Simulation summary

* p(2×2) asymmetric-dimer reconstruction of clean Si(100), surface Si atom (bonded to 3 Si, and to Mo of the adsorbate; 0.3 Å below the adsorbate-free surface's top heavy atom) beside the adsorbed product of the step MoO2Cl2 → MoO2Cl* + Cl*, surface coverage 0.85 nm⁻²: r2SCAN+rVV10 (remark: the product may have lower forms) shortest bond length Si-Si 2.37 Å, longest bond length Si-Si 2.41 Å, bond length Si-Mo (to the adsorbate) 2.50 Å